Computed values

trigonal Cu6SeS5 in No. 156 by PBE+D3(BJ) -> near-Fermi-level density of states (DOS, window half-width ≈ 0.4 eV) 0.335 states/eV per atom
C5Si7 in Cm by DFT (PBE) -> near-Fermi-level density of states (DOS, window half-width ≈ 0.4 eV) 0.170 states/eV per atom
trigonal TaW3S4Se4 in No. 156 by GFN1-xTB (tight binding) -> near-Fermi-level density of states (DOS, window half-width ≈ 0.4 eV) 0.262 states/eV per atom
cubic Ti4Ir7Ge6 in No. 229, in the unit cell of Ti4Co7Ge6 by DFT (PBE) -> near-Fermi-level density of states (DOS, window half-width ≈ 0.4 eV) 0.437 states/eV per atom